DFT results

compound, symmetry, system, method, remark, result
sapphire (alumina), -, substitutional C impurity at the Al site neighboring an O interstitial, r2SCAN meta-GGA, some electrons of C_Al–O_i(-5) may be the host's own; C_Al–O_i(-5) may not be converged, metastable (4-/5-) level relative to the valence band maximum 6.57 eV; metastable (5-/6-) level relative to the valence band maximum 7.01 eV
hexagonal lanthanum oxide, P-3m1, substitutional N impurity at the O site neighboring a substitutional Zr impurity at the La site, r2SCAN meta-GGA, the host may rearrange around N_O–Zr_La(+5); N_O–Zr_La(+5) may not be converged, metastable (5+/4+) level relative to the valence band maximum 0.76 eV
zinc-blende cadmium telluride, F-43m, substitutional As impurity at the Te site neighboring a Cd-site vacancy, HSE06 hybrid DFT, As_Te–v_Cd(+2) can rearrange into a lower defect; As_Te–v_Cd can rearrange into a lower defect, metastable (2+/+) level relative to the valence band maximum 0.63 eV; metastable (2+/+) level's depth below the conduction band minimum 0.88 eV
β-silicon nitride, P6_3/m, substitutional O impurity at the N site, r2SCAN meta-GGA, the host may rearrange around O_N(-3); some electrons of O_N(-3) may be the host's own, metastable (2-/3-) level relative to the valence band maximum 3.74 eV
low quartz (silica), -, substitutional C impurity at the O site neighboring a substitutional C impurity at the O site, HSE06 hybrid DFT, the host may rearrange around C_O–C_O(+2), metastable (2+/+) level relative to the valence band maximum 2.12 eV; metastable (2+/+) level's depth below the conduction band minimum 5.66 eV
InGaZnO4, P2/m, "N on O's site next to Zn on Ga's site, an ordered alloy", r2SCAN meta-GGA, -, metastable (+/0) level relative to the valence band maximum 0.34 eV; metastable (0/-) level relative to the valence band maximum 0.57 eV
baddeleyite (zirconia), -, substitutional Ga impurity at the Zr site neighboring interstitial F, r2SCAN meta-GGA, -, metastable (0/-) level relative to the valence band maximum 1.38 eV; metastable (-/2-) level relative to the valence band maximum 1.08 eV
ordered Hf0.5Zr0.5O2, Pc, "substitutional Al impurity at the Zr site neighboring a substitutional Y impurity at the Zr site, long-range-ordered alloy", HSE06 hybrid DFT, -, metastable (0/-) level relative to the valence band maximum 1.68 eV; metastable (0/-) level's depth below the conduction band minimum 3.90 eV; metastable (-/2-) level relative to the valence band maximum 1.23 eV; metastable (-/2-) level's depth below the conduction band minimum 4.35 eV
zinc-blende ZnTe, -, tellurium divacancy, HSE06 hybrid DFT, v_Te–v_Te can rearrange into a lower defect, metastable (4+/3+) level relative to the valence band maximum 0.43 eV; metastable (4+/3+) level's depth below the conduction band minimum 1.81 eV; metastable (2+/+) level relative to the valence band maximum 1.46 eV; metastable (2+/+) level's depth below the conduction band minimum 0.78 eV; metastable (+/0) level relative to the valence band maximum 0.65 eV; metastable (+/0) level's depth below the conduction band minimum 1.58 eV
hafnium oxide (HfO2), Pca2_1, substitutional Mg impurity at the Hf site, PBE0, -, metastable (-/2-) level relative to the valence band maximum 1.49 eV
hexagonal gallium nitride, -, substitutional In impurity at the Ga site neighboring a Ga interstitial, HSE06 hybrid DFT, -, metastable (3+/2+) level relative to the valence band maximum 2.04 eV; metastable (3+/2+) level's depth below the conduction band minimum 1.16 eV; metastable (2+/+) level relative to the valence band maximum 1.98 eV; metastable (2+/+) level's depth below the conduction band minimum 1.22 eV
bixbyite In2O3, Ia-3, C on O's site next to Mg on In's site, HSE06 hybrid DFT, C_O–Mg_In(+5) may not be converged, metastable (5+/4+) level relative to the valence band maximum 2.22 eV; metastable (5+/4+) level's depth below the conduction band minimum 0.38 eV
4H-silicon carbide, P6_3mc, substitutional Ga impurity at the Si site neighboring interstitial F, r2SCAN meta-GGA, -, metastable (0/-) level relative to the valence band maximum 1.30 eV; metastable (-/2-) level relative to the valence band maximum 0.56 eV
zinc-blende InP, F-43m, O on P's site next to S on P's site, r2SCAN meta-GGA, the host may rearrange around O_P–S_P(0), metastable (+/0) level relative to the valence band maximum 0.67 eV
zinc-blende ZnSe, -, substitutional Cl impurity at the Se site neighboring a Se-site vacancy, HSE06 hybrid DFT, the host may rearrange around Cl_Se–v_Se(0); the host may rearrange around Cl_Se–v_Se(-1), metastable (0/-) level relative to the valence band maximum 1.99 eV; metastable (0/-) level's depth below the conduction band minimum 0.42 eV
beta-Ga2O3, C2/m, Zr on Ga's site next to interstitial O, HSE06 hybrid DFT, -, metastable (+/0) level relative to the valence band maximum 2.63 eV; metastable (+/0) level's depth below the conduction band minimum 1.55 eV; metastable (0/-) level relative to the valence band maximum 2.22 eV; metastable (0/-) level's depth below the conduction band minimum 1.96 eV
B1 magnesium oxide, -, substitutional Al impurity at the Mg site neighboring a substitutional B impurity at the Mg site, HSE06 hybrid DFT, Al_Mg–B_Mg can rearrange into a lower defect, metastable (+/0) level relative to the valence band maximum 5.76 eV; metastable (+/0) level's depth below the conduction band minimum 0.78 eV
2H-aluminum nitride, -, substitutional B impurity at the Al site neighboring an Al-site vacancy, HSE06 hybrid DFT, B_Al–v_Al can rearrange into a lower defect, metastable (2+/+) level relative to the valence band maximum 0.14 eV; metastable (2+/+) level's depth below the conduction band minimum 5.45 eV